Task: estimate the DFT-PBE result for GeTe (germanium(II) telluride) (space group P6_3/mmc).
Answer: E_form 0.0 eV per atom
In the lab, GeTe (R3m) shows a formation enthalpy of -7.8 kcal/mol, or -0.169 eV/atom (298 K).

Q: What does PET-MAD-S 1.6 (machine-learned potential) give for InGa5As2Sb4 (space group P3m1)?
A: The E_form is -0.3 eV per atom.